Computed values

| compound | case | theory | remark | result |
|---|---|---|---|---|
| hydroxylated bixbyite In2O3(111), with 3.4 bridging OH per nm², after adsorbing 2.3 HF per nm² | removal of one surface atom as InF3(g), 1.78 nm² cell | HSE06//r2SCAN+rVV10 | not checked against measurements; a rebuilt layer, which a real surface needn't reach; an upper bound | minimum removal energy over the sites sampled, any ligands coming from the surface 5.96 eV |
| gaseous SiMe3(acac) | acac: acetylacetonato | PBE0-D3(BJ) | - | Si-C bond distance, center to ligand 1.864 angstrom; shortest Si-O bond length (center to ligand) 1.683 angstrom; largest Si-O separation between central Si and a ligand O 5.514 angstrom; IAO atomic charge at the Si center 1.38 e; Bader charge of the central Si atom 2.96 e |